Simulation summary

[AM05] orthorhombic Ge2TiSiO8 [Pmmm] (remark: doubtful: it includes the strain energy of another functional's geometry): formation energy referenced to the Pmmm phases of GeSiO4 and GeTiO4 = 9.915 meV/atom